Relaxed structures from a DFT study of Ca on Ga's site in GaAl7N8 (Cm)

They can include metastable forms and reference structures, such as a clean host or a free molecule. Learned potentials proposed many of the starting structures, and made any amorphous part.

A periodic cell (Al28CaGa3N32, charge +2, net moment 3 μB), relaxed in HSE06:
64
Lattice="-5.0094 -6.2314 -5.3961 5.0094 -6.2314 5.3961 -5.0098 -6.2314 5.3975" pbc="T T T"
Al -5.016 -7.818 -2.631
Al -7.515 -9.352 -1.795
N -4.37 -9.368 -1.812
Al -2.485 -9.345 -1.795
N -4.417 -6.23 -1.814
Al -2.51 -6.23 -1.803
Al -2.485 -3.114 -1.795
N -7.003 -12.461 0.002
Al -5.029 -12.461 0.009
Ga -5.01 -9.353 -0.014
N -6.943 -9.333 -0.004
N -1.9 -9.346 0.004
Al -0.01 -9.275 -0.011
Al -4.997 -6.23 -0.007
N -1.951 -6.23 -0.005
Ga -0.011 -6.23 -0.011
Al -0.01 -3.185 -0.011
N -1.9 -3.113 0.004
Al -7.453 -10.86 0.942
N -4.43 -10.938 0.931
Al -2.546 -10.832 0.95
N -4.381 -7.766 0.889
Al -2.49 -7.783 0.897
N 0.631 -7.788 0.923
Al -2.491 -4.676 0.897
N 0.631 -4.671 0.924
N 0.682 -10.654 1.036
N 0.682 -1.806 1.036
Al -5.032 -7.869 2.62
N -6.888 -14.018 2.725
Al -5 -14.002 2.726
N -1.9 -14.027 2.708
N -6.888 -10.904 2.725
Al -5 -10.92 2.726
N -1.9 -10.896 2.708
N -1.874 -7.812 2.686
Al 0.013 -7.808 2.691
Al 0.013 -4.652 2.691
N -1.874 -4.648 2.686
Al -0.007 -10.873 2.765
N -4.28 -6.23 3.234
Al -2.366 -6.23 3.537
Al 2.432 -6.23 3.513
N -4.414 -15.582 3.6
N -4.371 -12.461 3.571
Al -2.481 -12.461 3.603
N -4.414 -9.341 3.6
Al -2.506 -9.339 3.601
N 0.64 -9.323 3.584
N 0.544 -6.23 3.599
N -1.885 -12.461 5.397
N -1.934 -9.357 5.392
Ga 0 -9.338 5.383
Ca -4.894 -6.23 5.359
N 2.801 -6.23 5.396
Al -2.49 -14.007 6.286
Al -2.49 -10.915 6.286
N 0.629 -10.925 6.285
Al 2.464 -7.859 6.346
Al -2.444 -7.831 6.338
N 0.579 -7.753 6.328
Al -0.022 -10.822 8.016
N -1.899 -14.013 8.098
N -1.899 -10.91 8.098

A periodic cell (Al28CaGa3N32, net moment 1 μB), relaxed in DD-RSH-CAM:
64
Lattice="-5.0094 -6.2314 -5.3961 5.0094 -6.2314 5.3961 -5.0098 -6.2314 5.3975" pbc="T T T"
Al -5.036 -7.819 -2.583
N -4.368 -9.373 -1.825
Al -2.469 -9.357 -1.791
N -4.422 -6.222 -1.821
Al -2.512 -6.219 -1.803
Al -2.487 -3.093 -1.813
N -6.969 -12.461 0.005
Al -4.988 -12.449 -0.002
Ga -5.016 -9.356 -0.002
N -6.949 -9.326 -0.021
N -1.899 -9.347 0.005
Al 0.017 -9.321 0.023
Al -4.994 -6.222 -0.002
N -1.96 -6.223 -0.003
N -1.905 -3.099 0
Al -7.501 -10.853 0.932
N -4.429 -10.918 0.934
Al -2.529 -10.903 0.902
N -4.391 -7.773 0.865
Al -2.502 -7.793 0.897
N 0.622 -7.778 0.909
Al -2.512 -4.665 0.9
N 0.624 -4.664 0.911
N 0.685 -10.692 1.026
N 0.74 -1.893 1.098
Al -4.994 -7.766 2.638
N -6.886 -14.013 2.737
Al -4.996 -14.017 2.729
N -1.905 -14.017 2.693
N -6.889 -10.899 2.727
Al -5.005 -10.902 2.702
N -1.9 -10.893 2.7
Al 0.011 -10.844 2.715
N -1.88 -7.804 2.684
Al 0.009 -7.787 2.683
Al 0.005 -4.67 2.687
N -1.879 -4.641 2.68
N -4.309 -6.225 3.34
Al -2.475 -6.224 3.534
N -4.418 -15.581 3.599
Al -2.522 -15.581 3.591
N -4.376 -12.451 3.559
Al -2.483 -12.446 3.593
N -4.419 -9.326 3.592
Al -2.506 -9.337 3.582
N 0.637 -9.306 3.585
N 0.553 -6.225 3.574
Al 2.465 -6.225 3.592
Ga -5.02 -12.471 5.383
N -1.89 -12.46 5.39
Al -5.035 -9.446 5.359
N -1.939 -9.361 5.381
Ga 0.003 -9.345 5.382
Ca -4.919 -6.304 5.434
N 2.866 -6.235 5.394
Al -2.5 -14.01 6.293
Al -2.49 -10.913 6.294
N 0.616 -10.914 6.275
Al -2.36 -7.821 6.33
N 0.548 -7.765 6.337
Al 2.44 -7.78 6.297
N -1.894 -14.004 8.085
N -1.899 -10.906 8.086
Al 0.014 -10.907 8.055

A periodic cell (Al28CaGa3N32, charge -1), relaxed in DD-RSH-CAM:
64
Lattice="-5.0094 -6.2314 -5.3961 5.0094 -6.2314 5.3961 -5.0098 -6.2314 5.3975" pbc="T T T"
Al -4.987 -7.837 -2.675
N -4.369 -9.385 -1.805
Al -2.477 -9.358 -1.794
N -4.417 -6.23 -1.815
Al -2.514 -6.23 -1.804
Al -2.477 -3.102 -1.794
N -6.951 -12.461 0.004
Al -4.989 -12.461 0.009
Ga -5.018 -9.358 -0.007
N -1.895 -9.355 0.008
N -6.952 -9.328 -0.014
Al 0.025 -9.316 0.028
Al -4.99 -6.23 -0.011
N -1.962 -6.23 -0.001
N -1.895 -3.105 0.008
Al 0.025 -3.143 0.028
Al -7.496 -10.866 0.933
N -4.441 -10.919 0.949
Al -2.547 -10.904 0.908
N -4.391 -7.779 0.869
Al -2.503 -7.797 0.897
N 0.622 -7.777 0.91
Al -2.503 -4.662 0.897
N 0.621 -4.683 0.91
N 0.701 -10.668 1.044
N 0.7 -1.791 1.044
Al -4.987 -7.779 2.646
N -6.89 -14.018 2.734
Al -5.006 -14.021 2.723
N -1.896 -14.026 2.701
N -6.89 -10.904 2.734
Al -5.006 -10.901 2.723
N -1.896 -10.896 2.701
Al 0.022 -10.854 2.721
N -1.876 -7.814 2.68
Al 0.01 -7.792 2.684
Al 0.01 -4.667 2.684
N -1.876 -4.645 2.68
N -4.289 -6.23 3.303
Al -2.463 -6.23 3.542
N -4.415 -15.588 3.599
Al -2.51 -15.581 3.591
N -4.37 -12.461 3.559
Al -2.47 -12.461 3.59
N -4.415 -9.334 3.599
Al -2.51 -9.342 3.59
N 0.64 -9.306 3.591
N 0.547 -6.23 3.573
Al 2.451 -6.23 3.589
Ga -5.017 -12.461 5.386
N -1.888 -12.461 5.393
N -1.943 -9.362 5.382
Ga -0.009 -9.333 5.389
Ca -4.96 -6.23 5.385
N 2.824 -6.23 5.391
Al -2.5 -14.011 6.293
Al -2.5 -10.911 6.293
N 0.619 -10.912 6.265
Al -2.486 -7.825 6.329
N 0.568 -7.772 6.346
Al 2.462 -7.786 6.304
Al 0.022 -10.912 8.042
N -1.895 -14.01 8.088
N -1.895 -10.912 8.088

A periodic cell (Al28CaGa3N32, net moment 1 μB), relaxed in DD-RSH-CAM:
64
Lattice="-5.0094 -6.2314 -5.3961 5.0094 -6.2314 5.3961 -5.0098 -6.2314 5.3975" pbc="T T T"
Al -5.001 -7.846 -2.684
Al -7.52 -9.355 -1.814
N -4.377 -9.385 -1.815
Al -2.49 -9.364 -1.812
N -4.422 -6.238 -1.821
Al -2.513 -6.239 -1.804
Al -2.469 -3.101 -1.792
N -6.97 -12.46 0.003
N -2.146 -12.454 -0.004
Ca -9.931 -12.386 0.032
N -1.908 -9.361 0
N -6.95 -9.328 -0.016
Ga -5.008 -9.348 -0.016
Al -4.996 -6.239 -0.003
N -1.962 -6.238 -0.004
Ga -0.012 -6.223 -0.014
N -1.901 -3.109 0.004
Al 0.016 -3.138 0.023
Al -7.367 -10.869 0.933
N -4.461 -10.926 0.944
Al -2.57 -10.911 0.903
N -4.395 -7.779 0.878
Al -2.513 -7.795 0.901
N 0.624 -7.799 0.912
Al -2.504 -4.665 0.892
N 0.618 -4.682 0.909
N 0.68 -1.764 1.023
N 0.741 -10.562 1.102
N -6.894 -14.022 2.725
Al -5.009 -14.021 2.702
N -1.903 -14.033 2.698
N -6.886 -10.908 2.736
Al -4.996 -10.905 2.732
N -1.907 -10.905 2.695
Al -4.995 -7.781 2.66
N -1.882 -7.815 2.681
Al 0.002 -7.79 2.687
N -1.883 -4.653 2.679
Al 0.005 -4.674 2.683
Al -0.029 -10.872 2.817
N -4.311 -6.23 3.339
Al -2.477 -6.231 3.534
N -4.421 -15.595 3.59
N -4.378 -12.473 3.558
Al -2.484 -12.478 3.591
N -4.419 -9.339 3.599
Al -2.522 -9.339 3.59
N 0.642 -9.317 3.57
N 0.551 -6.236 3.572
Al 2.462 -6.231 3.59
Al -5.039 -15.474 5.356
N -1.892 -12.465 5.388
N -1.944 -9.363 5.376
Ga -0.01 -9.336 5.393
Al 0.021 -6.238 5.392
Al -2.49 -14.009 6.295
Al -2.504 -10.915 6.288
N 0.616 -10.92 6.26
Al -2.497 -7.835 6.326
N 0.575 -7.771 6.329
Al 2.476 -7.785 6.296
Al 0.01 -10.922 8.033
N -1.899 -14.014 8.088
N -1.9 -10.915 8.081

A periodic cell (Al28CaGa3N32, charge +1), relaxed in DD-RSH-CAM with forces of up to 0.11 eV/Å left:
64
Lattice="-5.0094 -6.2314 -5.3961 5.0094 -6.2314 5.3961 -5.0098 -6.2314 5.3975" pbc="T T T"
Al -5.048 -7.827 -2.583
N -4.371 -9.376 -1.834
Al -2.478 -9.363 -1.812
N -4.423 -6.23 -1.826
Al -2.508 -6.23 -1.807
Al -2.478 -3.096 -1.811
N -6.987 -12.461 0.005
N -2.111 -12.461 0.001
N -1.909 -9.358 -0.006
N -6.946 -9.328 -0.019
Ga -5.003 -9.345 -0.008
Al -5 -6.23 0.005
N -1.963 -6.23 -0.007
Ga -0.015 -6.23 -0.014
N -1.909 -3.101 -0.006
Ca -9.899 -12.461 0.067
Al -7.37 -10.862 0.932
N -4.447 -10.928 0.928
Al -2.551 -10.91 0.9
N -4.393 -7.77 0.877
Al -2.51 -7.793 0.896
N 0.623 -7.799 0.91
Al -2.509 -4.666 0.896
N 0.623 -4.661 0.909
N 0.732 -10.587 1.09
N 0.732 -1.873 1.09
N -6.882 -14.018 2.73
Al -4.993 -14.018 2.71
N -1.912 -14.024 2.698
N -6.882 -10.904 2.73
Al -4.993 -10.904 2.711
N -1.912 -10.899 2.698
Al -5.003 -7.771 2.652
N -1.885 -7.806 2.68
Al -0.001 -7.785 2.683
N -1.885 -4.653 2.68
Al -0.001 -4.675 2.683
Al -0.038 -10.865 2.813
N -4.327 -6.23 3.372
Al -2.486 -6.23 3.529
N -4.42 -15.591 3.592
Al -2.517 -15.591 3.586
N -4.381 -12.461 3.558
Al -2.492 -12.461 3.599
N -4.42 -9.332 3.592
Al -2.518 -9.331 3.586
N 0.638 -9.315 3.562
N 0.555 -6.23 3.569
Al 2.471 -6.23 3.59
Al -5.041 -15.478 5.355
N -1.893 -12.461 5.39
Al -5.041 -9.444 5.355
N -1.937 -9.363 5.377
Ga 0.006 -9.346 5.388
Al 0.026 -6.23 5.38
Al -2.493 -14.008 6.291
Al -2.493 -10.915 6.291
N 0.616 -10.921 6.273
Al -2.361 -7.829 6.328
N 0.563 -7.763 6.324
Al 2.459 -7.781 6.296
Al 0.006 -10.92 8.048
N -1.901 -14.01 8.082
N -1.901 -10.912 8.082

A periodic cell (Al28CaGa3N32, charge +3), relaxed in DD-RSH-CAM with forces of up to 0.14 eV/Å left:
64
Lattice="-5.0094 -6.2314 -5.3961 5.0094 -6.2314 5.3961 -5.0098 -6.2314 5.3975" pbc="T T T"
N -4.013 -6.942 -4.036
N -3.979 -5.694 -3.993
Al -5.063 -7.739 -2.502
N -4.407 -9.346 -1.864
Al -7.533 -9.38 -1.807
Al -2.531 -9.385 -1.849
Al -2.517 -6.264 -1.729
N -4.429 -6.275 -1.58
N -7.028 -9.404 0.005
N -1.909 -9.395 -0.002
Ga -5.053 -9.34 -0.017
N -1.924 -6.266 0.041
Ga 0.016 -6.16 0.027
N -1.92 -3.116 -0.019
Al -7.203 -11.028 0.895
N -4.508 -10.921 0.925
N -4.434 -7.817 0.931
Al -2.572 -7.798 0.946
N 0.619 -7.775 0.913
Al -2.523 -4.69 0.906
N 0.621 -4.571 0.921
Al -2.656 -10.922 0.951
Al -4.988 -14.003 2.633
N -6.887 -14.034 2.731
N -1.908 -14.038 2.695
N -6.905 -10.954 2.745
Al -5.016 -10.94 2.704
N -1.901 -10.936 2.691
Al -5.02 -7.777 2.705
N -1.903 -7.843 2.679
Al -0.034 -7.819 2.668
N -1.912 -4.657 2.673
Al -0.04 -4.662 2.684
Al -0.041 -11.026 2.916
N -4.315 -6.218 3.362
N 0.607 -9.392 3.483
Al 2.49 -9.358 3.548
Al -2.468 -6.253 3.537
Al 2.428 -6.279 3.532
N 0.568 -6.241 3.478
N -4.449 -15.605 3.585
N -4.393 -12.487 3.572
Al -2.506 -12.487 3.615
N -4.418 -9.363 3.576
Al -2.514 -9.351 3.589
Ca -5.291 -17.791 5.069
Al -5.224 -15.02 5.12
Al -5.14 -9.589 5.211
Ga -0.011 -9.357 5.332
N -1.732 -6.26 5.292
Al 0.159 -6.253 5.308
N -1.94 -12.475 5.421
N -1.982 -9.341 5.392
N 2.763 -6.223 5.376
Al -0.039 -12.494 5.518
N 0.618 -10.905 6.232
Al -2.504 -14.05 6.305
Al -2.493 -10.901 6.31
N 0.58 -7.81 6.287
Al 2.474 -7.789 6.285
Al -2.239 -7.729 6.264
Al 0.032 -10.913 7.936
N -1.913 -14.051 8.084
N -1.872 -10.932 8.106

A periodic cell (Al28CaGa3N32, charge +2, net moment 3 μB), relaxed in DD-RSH-CAM with forces of up to 0.19 eV/Å left:
64
Lattice="-5.0094 -6.2314 -5.3961 5.0094 -6.2314 5.3961 -5.0098 -6.2314 5.3975" pbc="T T T"
Al -5.031 -7.8 -2.579
N -4.363 -9.358 -1.826
Al -2.474 -9.339 -1.783
N -4.416 -6.217 -1.808
Al -2.509 -6.216 -1.8
Al -2.498 -3.114 -1.808
N -6.999 -12.462 0.001
Al -5.026 -12.453 0.011
Ga -5.012 -9.355 -0.012
N -6.942 -9.338 -0.005
N -1.895 -9.338 0.009
Al 0.016 -9.316 0.031
Al -4.997 -6.22 -0.004
N -1.951 -6.219 -0.002
Ga -0.003 -6.235 -0.004
N -1.904 -3.103 0.001
Al -7.522 -10.854 0.94
N -4.413 -10.936 0.927
N -4.378 -7.762 0.885
Al -2.485 -7.777 0.895
N 0.627 -7.782 0.917
Al -2.496 -4.675 0.899
N 0.635 -4.654 0.925
Al -2.532 -10.815 0.961
N 0.642 -10.752 0.988
N 0.714 -1.862 1.079
Al -5.035 -7.868 2.604
N -6.883 -14.011 2.734
Al -4.996 -13.996 2.741
N -1.9 -14.02 2.707
N -6.887 -10.899 2.716
Al -5.004 -10.918 2.713
N -1.898 -10.888 2.715
Al 0.011 -10.863 2.713
N -1.872 -7.803 2.686
Al 0.016 -7.813 2.68
N -1.87 -4.64 2.685
Al 0.014 -4.649 2.689
N -4.274 -6.227 3.229
Al -2.349 -6.223 3.539
Al 2.423 -6.227 3.494
N -4.415 -15.574 3.607
Al -2.513 -15.584 3.61
N -4.37 -12.448 3.57
Al -2.482 -12.447 3.606
N -4.414 -9.329 3.597
Al -2.497 -9.333 3.6
N 0.635 -9.323 3.583
N 0.545 -6.228 3.598
Ca -4.921 -6.302 5.341
N -1.886 -12.462 5.4
Al -5.037 -9.453 5.362
N -1.934 -9.356 5.395
Ga 0.004 -9.34 5.374
N 2.789 -6.232 5.395
Al -2.503 -14.015 6.28
Al -2.488 -10.913 6.284
N 0.627 -10.919 6.294
Al -2.379 -7.825 6.342
N 0.571 -7.748 6.333
Al 2.439 -7.869 6.358
Al -0.021 -10.805 8.021
N -1.897 -14.008 8.096
N -1.897 -10.905 8.1
